| Compound | Space group | Case | Theory | Distance between Sr and its nearest neighbor Sb in the 0 charge state [Å] | off-centre displacement of the Sr atom at charge 0 [Å] | Distance between Sr and its nearest neighbor Sb in the -1 charge state [Å] | off-centre displacement of the Sr atom at charge -1 [Å] |
|---|---|---|---|---|---|---|---|
| Al1 Ga1 Sb2 | P-4m2 | strontium substituting for aluminum (SrAl), chemically ordered alloy | HSE | 3.04 | 0.93 | 3.10 | 0.98 |